Computed values

| formula | system | method | remark | energy of reaction for ligand uptake [eV] |
|---|---|---|---|---|
| (110) surface of CuBr | reaction Cu* + pyridine(g) → Cu(py)* (py = pyridine) at a top Cu atom (originally bonded to 3 Br), 1.78 nm² slab cell | RPBE//r2SCAN+rVV10 | not checked against measurements; the whole slab distorted, so it may not be the real surface | -0.31 |
| ZrF4 in amorphous form | reaction ZrH* + F* + H2(g) → ZrH2* + HF(g) at a top Zr atom (originally bonded to 6 F), 1.39 nm² slab cell | RPBE//r2SCAN+rVV10 | not checked against measurements; one site of one small amorphous model | 2.36 |